Calculated properties

C49 TiSi₂, J ∥ [001] on (100), single crystal, Fuchs-Sondheimer-type diffuse surfaces with p = 0 by r²SCAN + a Boltzmann size-effect model (remark: not checked against measurements; its bulk resistivity comes from a calculation that missed its lab check) → thin-film resistivity at 295 K and 5 nm thickness 28.5 μΩ-cm, thin-film resistivity at 295 K and 10 nm thickness 21.3 μΩ-cm, thin-film resistivity at 295 K and 20 nm thickness 17.2 μΩ-cm
C54 TiGe₂, (011)-oriented top face, current direction [100], single-crystalline, specularity p = 0, setting with a < b < c by r²SCAN + a Boltzmann size-effect model (remark: not checked against measurements; its bulk resistivity comes from a calculation that missed its lab check) → thin-film resistivity at 295 K and 5 nm thickness 25.8 μΩ-cm, thin-film resistivity at 295 K and 10 nm thickness 19.5 μΩ-cm, thin-film resistivity at 295 K and 20 nm thickness 16.1 μΩ-cm
Pd₂CaP₂ in I4/mmm, orientation-averaged, single crystal, diffuse surface scattering (p = 0) by r²SCAN + spin-orbit coupling + a Boltzmann size-effect model (remark: not checked against measurements; its bulk resistivity comes from a calculation that missed its lab check) → thin-film resistivity at 295 K and 5 nm thickness 40.2 μΩ-cm, thin-film resistivity at 295 K and 10 nm thickness 32.6 μΩ-cm, thin-film resistivity at 295 K and 20 nm thickness 28.6 μΩ-cm, thin-film resistivity at 295 K and 50 nm thickness 26.3 μΩ-cm
SrPd5 in P6/mmm, (10-10) top surface, current along [0001], single crystal with fully diffuse surfaces by r²SCAN + a Boltzmann size-effect model (remark: not checked against measurements; its bulk resistivity comes from a calculation that missed its lab check) → thin-film resistivity at 295 K and 5 nm thickness 22.1 μΩ-cm, thin-film resistivity at 295 K and 10 nm thickness 19.6 μΩ-cm, thin-film resistivity at 295 K and 20 nm thickness 18.3 μΩ-cm
half-Heusler PtMgSb, orientation-averaged, single crystal, diffuse surface scattering (p = 0) by r²SCAN + a Boltzmann size-effect model (remark: not checked against measurements; its bulk resistivity comes from a calculation that missed its lab check) → thin-film resistivity at 295 K and 5 nm thickness 22.5 μΩ-cm, thin-film resistivity at 295 K and 10 nm thickness 17.1 μΩ-cm, thin-film resistivity at 295 K and 20 nm thickness 14.3 μΩ-cm, thin-film resistivity at 295 K and 50 nm thickness 12.6 μΩ-cm
CuNi₂Ti in Pmmn, upper face (010), I along [100], single grain, diffuse surfaces (p = 0), lattice parameters with a less than b by r²SCAN + a Boltzmann size-effect model (remark: not checked against measurements; its bulk resistivity comes from a calculation that missed its lab check) → thin-film resistivity at 295 K and 5 nm thickness 23.6 μΩ-cm, thin-film resistivity at 295 K and 10 nm thickness 16.5 μΩ-cm, thin-film resistivity at 295 K and 20 nm thickness 13.1 μΩ-cm
BeAu₂ in I4/mmm, (111) single crystal, in-plane transport perpendicular to [1-10], fully diffuse surface scattering (p = 0) by r²SCAN + a Boltzmann size-effect model (remark: not checked against measurements; its bulk resistivity comes from a calculation that missed its lab check) → thin-film resistivity at 295 K and 5 nm thickness 15.4 μΩ-cm, thin-film resistivity at 295 K and 10 nm thickness 11.9 μΩ-cm, thin-film resistivity at 295 K and 20 nm thickness 10.0 μΩ-cm
In in I4/mmm, (101) single crystal, in-plane transport perpendicular to [010], fully diffuse surface scattering (p = 0) by r²SCAN + a Boltzmann size-effect model → thin-film resistivity at 295 K and 5 nm thickness 17.9 μΩ-cm, thin-film resistivity at 295 K and 10 nm thickness 13.8 μΩ-cm, thin-film resistivity at 295 K and 20 nm thickness 11.8 μΩ-cm